According to RPBE//rev-vdW-DF2, the dissociation of adsorbed MoOCl4 into adsorbed MoOCl3 and Cl on NH-precovered Mo(110) (5.3 NH per nm²) (1.12 nm² cell) (remark: the layer rearranges into a higher form than its reference, and a lower one may exist; no saddle, as the path falls straight to the products) has an energy of the proposed path's top relative to the gas-phase reactant of -3.25 eV.